Computed values

According to HSE06 on r2SCAN geometries, an O atom (bonded to 1 In and 2 Ga; 3.00 Å from the defect) at interstitial H (charge -1; as H on metal; nearest metals Ga at 1.6 Å, Ga at 2.2 Å, Ga at 2.6 Å, In at 2.8 Å and Ga at 3.1 Å) in amorphous In-Ga oxide (In:Ga = 1:2) (remark: such values missed their lab check; a learned potential made the glass; usually not the lowest form at this charge) has a ¹⁷O C_Q of 5.49 MHz.

At the LAK on r2SCAN geometries level, an O atom (bonded to 1 In and 3 Zn at 1.93 to 2.10 Å) in amorphous In-Zn-O with In:Zn = 1:5 (defect-free, melt-quenched sample 6) (remark: such values missed their lab check; a learned potential made the glass) shows a ¹⁷O C_Q of 2.36 MHz.

At the LAK on r2SCAN geometries level, an O atom (bonded to 2 Ga and 1 Zn; 2.69 Å from the defect) at an O vacancy with one H 2.2 Å away (charge -1; as H on metal; the missing O was bonded to 2 Ga and 1 Zn; the metals nearest to the vacant site are Ga at 1.4 Å, Ga at 1.6 Å, Zn at 2.4 Å, Ga at 2.7 Å and Zn at 3.1 Å) in amorphous Ga-Zn-O with Ga:Zn = 5:1 (remark: such values missed their lab check; a learned potential made the glass; metals trap two of the electrons) shows a ¹⁷O C_Q of 5.15 MHz.

According to LAK on r2SCAN geometries, an O atom (bonded to 2 Ga and 1 Zn at 1.81 to 1.96 Å) in amorphous Ga-Zn oxide (Ga:Zn = 2:1) (defect-free, quenched sample 3) (remark: such values missed their lab check; a learned potential made the glass) has a ¹⁷O C_Q of 4.49 MHz.